Simulation summary

formula & case & method & remark & result \\
\hline
α-cristobalite SiO2(101) with 4.9 single silanols per nm² & C atom (in C4H11HfO3; bonded to 3 H and C; one of 2 alike) of the adsorbed product of the step O-Hf(OEt)3* + H2O → O-Hf(OH)(OEt)2* + EtOH (earlier: Hf(OEt)4 monomer binds at O-H and loses OEt as EtOH), coverage 0.61 per nm² & HSE06 ΔSCF on r²SCAN+rVV10 geometries & not checked against measurements; the product may have lower forms & core-level C 1s binding-energy shift (relative to C bonded to 3 H and C in gaseous Hf(OEt)4) -0.13 eV \\
hydroxyl-covered monoclinic HfO2(-111) with OH densities of 2.3 nm⁻² (terminal) and 2.3 nm⁻² (bridging) & C atom (in C12H14Hf; bonded to 3 C and Hf; C-C 1.41 to 1.49 Å, C-Hf 2.61 Å) of the adsorbed product of the step O-H* + O-Hf(MeCp)2(OMe)* → (O)2Hf(MeCp)2* + MeOH (earlier: Hf(MeCp)2Me(OMe) binds at O-H and loses Me as CH4), coverage 0.76 per nm² & r²SCAN ΔSCF on r²SCAN+rVV10 geometries & not checked against measurements; the product may have lower forms & core-level C 1s binding-energy shift (relative to C bonded to 3 C and Hf in gaseous Hf(MeCp)2Me(OMe)) 0.11 eV \\